First-principles data

amorphous InGaZnO_x (In/Ga/Zn molar ratio 3/2/1), 36 In atoms, undefected host, quenched structure no. 8 / DFT-r2SCAN (remark: such values missed their lab check, which had only other elements; a learned potential made the glass) / overall mean magnitude of the ¹¹⁵In NMR quadrupolar coupling C_Q: 221 MHz / mean absolute value of C_Q (e²qQ/h) for ¹¹⁵In in the 14 InO5 polyhedra: 225 MHz / mean absolute value of C_Q (e²qQ/h) for ¹¹⁵In in the 21 InO6 polyhedra: 207 MHz